{"formula": "(0001) face of β-Si3N4 carrying 6.0 NH2 and 6.0 NH groups per nm², with 5.3 HCl per nm² added", "case": "one impact of a neutral 25 eV Ar atom, incident along the normal, on a line that passes 1.56 Å from Cl 2.5 Å above the top and 0.60 Å from H 0.7 Å above the top, slab at 0 K, at the moment of the greatest force on the projectile", "xc": "r2SCAN molecular dynamics", "remark": "one trajectory, not a mean", "force on the projectile [eV/Å]": 15.2, "distance from the projectile to the nearest H atom [Å]": 1.97, "depth of the projectile (below the host's highest atom, negative above it) [Å]": -0.22, "kinetic energy of the projectile [eV]": 5.43}
{"formula": "fluorinated bixbyite In2O3(111), with 3.4 bridging F per nm²", "case": "surface In atom (bonded to 5 O, and to Cl of the adsorbate; 1.6 Å below the adsorbate-free surface's top heavy atom) beside reacted HCl (split into Cl (on In) and H (on O)), coverage 0.56 per nm²", "xc": "r2SCAN ΔSCF on r2SCAN+rVV10 geometries", "remark": "its lab check passed, but had no case like this; other products may be lower", "core-level In 3d5/2 binding-energy shift (relative to the substrate's own line) [eV]": 0.93, "initial-state part of the In 3d5/2 shift (relative to the substrate's own line) [eV]": 0.87, "final-state (screening) part of the In 3d5/2 shift (relative to the substrate's own line) [eV]": 0.06}
{"formula": "Ga at the Al/TiN coincidence phase boundary with (111) planes facing each other and Ti-terminated TiN", "case": "substituting for Al 3.6 Å from the interface plane, one solute atom per 0.90 nm², matched at 13:12 surface cells, rotated by 16.1°, TiN strained by -1.7% and -1.7%", "xc": "DFT-r2SCAN", "remark": "not checked against measurements; an idealized interface, with no sites tried inside the TiN", "segregation energy from a substitutional site in bulk Al (negative if bound) [eV]": -0.24}
{"formula": "amorphous indium gallium zinc oxide with an atomic ratio of In:Ga:Zn = 1:4:1", "case": "O atom (bonded to 3 Ga; 2.75 Å from the defect) at an O vacancy holding one H (charge -1; as H on metal; the missing O was bonded to 1 In and 2 Ga; nearest metals In at 1.8 Å, Ga at 1.8 Å, Ga at 2.4 Å, Ga at 3.2 Å and Ga at 3.3 Å)", "xc": "DFT-r2SCAN", "remark": "not checked against measurements; a learned potential made the glass; metals trap two of the electrons, and in HSE06 such forms are almost never as stable as charge +1; without the cell's charged background, about 0.2 eV higher per unit of positive charge; with the core hole its sign may differ", "initial-state O 1s binding-energy shift (relative to its element's mean in the defect-free film) [eV]": -0.53, "initial-state O 1s binding-energy shift (relative to the same atom without the defect) [eV]": 0.12}
{"formula": "a-Al2O3 (7.2 OH/nm²)", "case": "C atom (bonded to H, 2 C and Zr; one of 5 alike) of intact adsorbed ZrCp(NMe2)3, coverage 0.45 per nm²", "xc": "r2SCAN on r2SCAN+rVV10 geometries", "remark": "one small patch, and a learned potential made the glass; the surface is metastable, as it has a lower form; at best metastable, as a reacted form is lower; a bond of the surface opens", "Bader charge of C (ground state) [e]": -0.14, "Bader charge of C (with the core hole, counting its charge) [e]": -1.28, "adsorbate's gain of Bader electrons with the core hole (which overstates the charge transfer)": 0.08, "range of the initial-state C 1s shifts over the like atoms (highest less lowest) [eV]": 0.20}
{"formula": "a free-standing (101) film of 8 cation layers cut from polar orthorhombic (Pca21) Hf0.5Zr0.5O2", "case": "polar axis c, Hf and Zr in alternate planes, with 1 × (O replaced by 2 Cl) on each face per 37 Å² cell", "xc": "r2SCAN+rVV10", "remark": "not checked against measurements; it may have no barrier to the lower form; only metastable", "polar displacement in the film's middle as a share of the bulk's (along the bulk's direction) [%]": 51, "polar displacement of the cations relative to the anions in the film's middle (in-plane magnitude) [Å]": 0.149, "polar displacement of the cations relative to the anions in the film's middle (toward the positive face) [Å]": 0.059}
{"formula": "Si3N4 on the polar planes of Al0.25Ga0.75N", "case": "Si atom (bonded to 4 N at 1.71 to 1.78 Å; 3.4 Å from the defect's centre; 3.2 Å into the amorphous Si3N4 from the interface at the N face (000-1) of Al0.25Ga0.75N) at an N vacancy (charge +3; 4.0 Å into the amorphous Si3N4 from the interface at the N face (000-1) of Al0.25Ga0.75N) in a stack", "xc": "PBEsol ΔSCF on HSE06 geometries", "remark": "atoms' shifts narrowly missed their lab check; one small model of the interface; the frozen core made Si's shifts 12% too large in test molecules", "core-level Si 2p binding-energy shift (relative to the same atom without the defect) [eV]": 1.58, "initial-state part of the Si 2p shift (relative to the same atom without the defect) [eV]": 1.69, "final-state (screening) part of the Si 2p shift (relative to the same atom without the defect) [eV]": -0.11}
{"formula": "monoclinic HfO2", "sg": "P21/c, #14", "case": "Ti–N complex (Ti(Hf)–N(i)), net spin 0 μB at charge -1 and 1 μB at charge -2, in a metastable form at charge -1", "xc": "DD-r2SCAN", "remark": "one charge is never the lowest (negative U); such values missed their lab check", "relaxation energy (charge -1, from the geometry of charge -2) [eV]": 0.96, "Huang Rhys factor (charge -1, from the geometry of charge -2)": 17, "effective phonon energy (charge -1, along the -1/-2 configuration coordinate) [meV]": 49, "relaxation energy (charge -2, from the geometry of charge -1) [eV]": 1.00, "Huang Rhys factor (charge -2, from the geometry of charge -1)": 19, "effective phonon energy (charge -2, along the -1/-2 configuration coordinate) [meV]": 47}
{"formula": "one Nb atom on free-standing pristine monolayer 1T-HfSe2", "xc": "RPBE on r2SCAN+rVV10 geometries", "remark": "not checked against measurements; may not be converged", "barrier to pass through the sheet from where it lands [eV]": 1.75}
{"formula": "third transition state in the aqueous cleavage of the Si-C bond of SiF3-CH2NH2 (a cluster model of a low-k film, as made or after a plasma) by HF", "case": "3 further explicit waters, etchant at 1 mol/L, associative path; at this point: Si-C breaks and H transfer", "xc": "B3LYP-D4/C-PCM", "Si-C distance (bond to the leaving group) [Å]": 2.330, "magnitude of the imaginary frequency [cm-1]": 1485}
{"formula": "first transition state in the aqueous cleavage of the Si-N bond of SiCl(OH)2-NHSiH3 (a cluster model of nitride with leftover Cl) by H2PO4⁻", "case": "3 further explicit waters, etchant at 1 mol/L, associative path; at this point: Si-O forms", "xc": "B3LYP-D4/C-PCM", "Si-N distance (bond to the leaving group) [Å]": 1.713, "magnitude of the imaginary frequency [cm-1]": 122, "Si-O distance (forming bond) [Å]": 2.304, "angle between the forming bond and the bond to the leaving group [degrees]": 81}
{"formula": "the gas-phase ion-pair formation e⁻ + PMe2(SiMe3) → PMe(SiMe3)⁺ (rearranged) + CH3⁻ + e⁻", "xc": "r2SCAN-D4//ωB97X-D3(BJ)", "remark": "not checked against measurements", "thermochemical threshold energy at 0 K [eV]": 9.92}
{"formula": "ZnSe", "case": "Se self-interstitial, in its lowest form at each charge", "xc": "DD-r2SCAN", "remark": "not checked against measurements", "lowest principal value of the elastic dipole (positive if it expands the crystal) (charge 0) [eV]": 9.0, "middle principal value of the elastic dipole (positive if it expands the crystal) (charge 0) [eV]": 12.4, "highest principal value of the elastic dipole (positive if it expands the crystal) (charge 0) [eV]": 15.1}
{"formula": "MgO", "case": "B–vacancy complex (B(Mg)–V(O)), charge 0, spin 1/2, about Cs symmetry, nucleus: O with 1 B at 1.50 Å and 5 Mg at 2.09 to 2.40 Å, 1.5 Å from the atom with the most spin, mean of 2 alike", "xc": "r2SCAN on HSE06 geometries", "remark": "in a test radical the isotropic part was over 25% off the all-electron value", "isotropic ¹⁷O hyperfine coupling a [MHz]": -22.5, "axial ¹⁷O hyperfine coupling b (A∥ = a + 2b) [MHz]": -6.41}
{"formula": "amorphous Ga-Zn oxide (Ga:Zn = 5:1)", "case": "O atom (neighbours Ga at 1.89 Å (which has 4 O), Ga at 1.94 Å (4 O), Zn at 2.01 Å (4 O); 2.6 Å from the defect) at an O vacancy with one H 2.3 Å away (charge 0; as H on metal; the missing O was bonded to 3 Ga; the metals nearest to the vacant site are Ga at 1.6 Å, Ga at 1.7 Å, Ga at 1.9 Å, Zn at 3.2 Å and Ga at 3.3 Å)", "xc": "LAK on r2SCAN geometries", "remark": "not checked against measurements; a learned potential made the glass; this form is never the stable one in HSE06", "isotropic ¹⁷O hyperfine coupling [MHz]": -193, "principal ¹⁷O hyperfine value (smallest in size) [MHz]": -177, "principal ¹⁷O hyperfine value (middle in size) [MHz]": -177, "principal ¹⁷O hyperfine value (largest in size) [MHz]": -225}
{"formula": "amorphous In-Zn mixed oxide with a molar In-to-Zn ratio of 5:1", "case": "Zn atom (bonded to 4 O; 3.44 Å from the defect) at interstitial H (charge +1; as a hydroxyl; nearest metals Zn at 2.5 Å, In at 2.6 Å, In at 2.6 Å, In at 3.0 Å and Zn at 3.2 Å)", "xc": "DFT-r2SCAN", "remark": "not checked against measurements; a learned potential made the glass; without the cell's charged background, about 0.2 eV higher per unit of positive charge; with the core hole its sign may differ", "initial-state Zn 1s binding-energy shift (relative to its element's mean in the defect-free film) [eV]": 0.07, "initial-state Zn 1s binding-energy shift (relative to the same atom without the defect) [eV]": 0.06}